Mg3Sc(111) slab [Pm-3m], 5.2 Å slab by r²SCAN -> calculated band gap 0.0 eV